DFT results

* Ba3CaHf2Se8 (space group P-3m1, trigonal): DFT-PBEsol electron effective mass 0.38 m_e